Computed values

## orthorhombic Mn$_{2}$B$_{3}$ (No. 63), (010) face, top layer Mn, then B
DFT-r2SCAN results
moment within spheres of topmost atoms (Mn): 3.11 μB

## orthorhombic BaCa$_{2}$(CO$_{3}$)$_{2}$F$_{2}$ (No. 63), hole trapped by its own lattice distortion
DFT-r2SCAN results
trapping energy: 0.97 eV
level above valence band: 2.29 eV
distortion energy: 1.32 eV
hopping barrier: 0.25 eV